Compound & Space group & observed & Functional & Calculated bandgap energy [eV] \\
\hline
Cs3Rb3In6Sb4Te8 & P-1 & - & r²SCAN+rVV10 & 1.1 \\
PbZrO4 & P2/c & - & HSE & 3.3 \\
indium phosphide (InP) & - & band gap = 1.34 eV (298 K) & HSE & 1.4 \\
monoclinic ordered Na$_{0.5}$Li$_{0.5}$MgZn$_2$GaO$_5$ & #4 & - & HSE & 3.9 \\
monoclinic strontium calcium oxide (Sr$_7$Ca$_2$O$_9$) & #10 & - & r²SCAN & 3.8 \\
orthorhombic potassium vanadium selenide (K$_3$VSe$_4$) & #62 & - & HSE & 2.1 \\
cubic gadolinium molybdenum oxide (Gd$_2$Mo$_3$O$_{12}$) & #198 & - & HSE & 5.6 \\
rhombohedral ordered MgSn$_{0.25}$Ge$_{2.75}$Se$_6$ & #146 & - & HSE & 0.7 \\